| compound | space group | system | method | energy of cleavage [J/m²] |
|---|---|---|---|---|
| 2H β-GaSe | - | isolated sheet, 4-layer slab | PET-MAD-S 1.6+D3(BJ) (machine-learned potential) | 0.3 |
| NiTe | R-3m, No. 166 | isolated sheet, 3-layer slab | PBE+D3(BJ) | 0.9 |
| Sb₂Se₃ | Pnma, No. 62 | isolated sheet, 1L | PBE+D3(BJ) | 0.5 |
| ZnGeBr₆ | R3, No. 146 | isolated sheet, 5-layer slab | PBEsol+D3 | 0.3 |